Simulation summary

Task: estimate the DFT-r2SCAN result for base-centered orthorhombic (BCO) TiNi(010) surface.
Answer: adsorption energy of intact H₂O (r²SCAN) -0.99 eV

Q: What does DFT-r2SCAN give for hexagonal chromium cobalt arsenide CrCoAs(112̄1) surface in P6̄2m, hexagonal?
A: The adsorption energy of intact H₂O (r²SCAN) is -0.74 eV.